First-principles data

We ran r2SCAN+D3(BJ) on a sheet of orthorhombic NbWSSe3 [No. 31] (2 layers thick) and found that its mean nearest-neighbour (NN) spacing is 2.476 angstrom, its thickness between the outermost atoms is 9.736 angstrom and its avg. interlayer spacing is 6.365 angstrom.